PtS2Se2Sn (C2/m, No. 12) | PBE+D3(BJ) | ΔHf -0.4 eV per atom
Zr3Te2S (R32), (10-10) surface, 9.2 Å film | r2SCAN+SOC (remark: doubtful: it includes the strain energy of another functional's geometry) | surface energy γ 1.1 J m-2